First-principles data

TASK on r2SCAN geometries gives heavily N-doped 4H-SiC (P6_3mc) with 6.25% substitution on the Si sublattice (3.0×10²¹ cm⁻³) (periodic array of neutral dopants, site beside 4 C (quasi-cubic), at the undoped r2SCAN lattice, site symmetry m, no spin-orbit coupling) (remark: not checked against measurements; another form is close in energy, and other methods may prefer it) a spin magnetic moment per dopant atom of 1 μ_B, a N local moment of 0.39 μ_B and a spin magnetic moment on the atoms coordinating N of 0.19 μ_B.